Calculated properties

6H-SZn, neutral zinc vacancy (V_Zn) (site 3 of 3), in the sulfur-rich limit, using a cell of 36 atoms
functional: MACE-MPA-0 (machine-learned potential)
defect formation energy: 2.3 eV

GaTe, neutral tellurium vacancy (V_Te) in a sheet, in the tellurium-rich limit, using a cell of 36 atoms
functional: PBE+D4
remark: doubtful: it includes the strain energy of another functional's geometry
defect formation energy: 2.7 eV

NbS2Se2W, neutral selenium vacancy (V_Se) (next to 2 Nb and 1 W) in a sheet, 36-atom supercell, elemental reference states
functional: DFT-PBEsol
defect formation energy: 2.5 eV

Al2S3 in R-3c, neutral H interstitial, 40-atom cell, S-rich
functional: PBE+D3(BJ)
remark: doubtful: it includes the strain energy of another functional's geometry
defect formation energy: 2.1 eV

trigonal Al5Cu in P-3m1, neutral aluminum vacancy (V_Al) (site 2 of 5), in the aluminum-rich limit, using a cell of 48 atoms
functional: DFT (LDA)
remark: doubtful: it includes the strain energy of another functional's geometry
defect formation energy: 1.1 eV

trigonal CN7Nb8 in P-3m1, neutral nitrogen vacancy (V_N) (site 2 of 3), 32-atom supercell, elemental reference states
functional: PET-MAD-S 1.6 (machine-learned potential)
defect formation energy: 2.1 eV

trigonal AsGaInP in P3m1, neutral indium vacancy (V_In), 36-atom supercell, elemental reference states
functional: DFT (LDA)
remark: doubtful: it includes the strain energy of another functional's geometry
defect formation energy: 4.2 eV

monoclinic N3TiZr2 in P2/m, neutral zirconium vacancy (V_Zr) (site 3 of 3), 24-atom supercell, elemental reference states
functional: DFT (r2SCAN)
defect formation energy: 3.6 eV

TiTa2NbAl12 in Pmmm, neutral Al vacancy (site 1 of 6), 32-atom cell, from the pure elements
functional: AM05
remark: doubtful: it includes the strain energy of another functional's geometry
defect formation energy: 2.6 eV

TaSiC2 in P3m1, neutral Ta-on-Si antisite (site 1 of 3), 36-atom cell, from the pure elements
functional: DFT-PBE
defect formation energy: -0.1 eV

tetragonal HfO8Si2Zr in I-4m2, neutral oxygen vacancy (V_O) (site 1 of 2), 36-atom supercell, elemental reference states
functional: DFT-PBE
defect formation energy: 5.6 eV

hexagonal F10NaSb3 in P63, neutral copper in an interstitial position (Cu_i), 28-atom supercell, elemental reference states
functional: r2SCAN+D3(BJ)-ATM
remark: doubtful: it includes the strain energy of another functional's geometry
defect formation energy: 2.7 eV

orthorhombic MoSi6Ti2 in C222, neutral molybdenum vacancy (V_Mo), 36-atom supercell, elemental reference states
functional: r2SCAN+rVV10
defect formation energy: 4.2 eV

tetragonal Ge2NbO8Y in I-4, neutral niobium self-interstitial (Nb_i), 24-atom supercell, elemental reference states
functional: vdW-DF-cx
remark: doubtful: it includes the strain energy of another functional's geometry
defect formation energy: 3.5 eV

orthorhombic HLiS in Pcca, neutral hydrogen vacancy (V_H) (site 2 of 2), 48-atom supercell, elemental reference states
functional: DFT-PBE
defect formation energy: 1.6 eV

trigonal Ga2NP in P3m1, neutral gallium vacancy (V_Ga) (site 4 of 6), 36-atom supercell, elemental reference states
functional: PBE+D3(BJ)
remark: doubtful: it includes the strain energy of another functional's geometry
defect formation energy: 2.5 eV